Simulation summary

[Zr(H2NSO3)(OH)3(H2O)3]⁰(aq) (capped octahedral, singlet, ligand bound by 1 sulfuryl O; ligand, in any protonation state: sulfamate) was studied in B3LYP-D4/C-PCM with no outer waters, where its bond length from Zr to the ligand's sulfuryl O equals 2.299 Å, its shortest bond distance r(Zr–OH) equals 2.016 Å, its length of the longest zirconium–hydroxide bond equals 2.033 Å, its distance from Zr to the nearest coordinated water oxygen equals 2.335 Å and its longest Zr–water bond distance equals 2.371 Å.